Computed values

We ran r2SCAN meta-GGA on the (10-11) surface of GeSi (space group R-3m) and found that its specific surface energy is 1.30 J/m².
We ran r2SCAN meta-GGA on Ir₂MnCa₂ (space group #71) and found that its net magnetization is 0.00 μB/atom.
When ZnThN2 (space group Pnma) is calculated with r2SCAN meta-GGA, the modulus of rigidity (G) is 89 GPa and the elastic modulus is 228 GPa.
We ran r2SCAN meta-GGA on the In₂₀Au₄CuRh₅LiNa(100) surface (space group #8) and found that its r2SCAN energy change on adsorption of CO₂ without dissociation is -0.86 eV.
When Mo₄Nb₂Ti₁₀N₁₅ (space group #139) (slab: large) is calculated with r2SCAN meta-GGA, the r2SCAN-calculated hydrogen adsorption energy ΔE_H is -0.54 eV, the r2SCAN-calculated nitrogen adsorption energy ΔE_N is -1.50 eV and the r2SCAN adsorption energy of H relative to that of N is 0.97 eV.
When the Be₃Ni(100) surface (space group #139) (non-spin-polarized) is calculated with r2SCAN meta-GGA, the specific surface energy is 2.50 J/m².
We ran r2SCAN meta-GGA on HgTa₃P₂S₂ (space group #187) and found that its net magnetization is 0.00 μB/atom.
When Nb4Ru5Sn4 (space group P-43m) is calculated with r2SCAN meta-GGA, the V/N is 18.6 A^3/atom.